monoclinic Ga2O3, Mo-on-Ga substitution, charge +1, spin 1, on the Ga site with 6 O at a mean 2.00 Å, about C1 symmetry, nucleus: Ga with 6 O at 1.92 to 2.13 Å, 3.16 Å from the atom with the most spin / hybrid DFT (HSE06) / C_Q(⁶⁹Ga) 12.2 MHz / asymmetry of the EFG tensor 0.39 / Voronoi spin population of the atom 0.007 electrons / l = 0 projected spin population in the atom's PAW sphere 0.005 electrons / net p-electron spin within the atom's projector augmented-wave sphere 0.002 electrons
wurtzite GaN [P63mc], Mn on Ga's site next to Sc on Ga's site, charge 0, spin 2, about Cs symmetry, nucleus: Ga with 4 N at 1.92 to 1.95 Å, 3.22 Å from the atom with the most spin, mean of 2 alike / PBEsol on HSE06 geometries / C_Q(⁶⁹Ga) 2.67 MHz / Voronoi spin population of the atom 0.016 electrons